With r²SCAN+rVV10, we obtain for a bilayer of FeOCl (remark: this method failed a lab check: normal stiffness) an interlayer normal stiffness of 41.4 GPa/nm.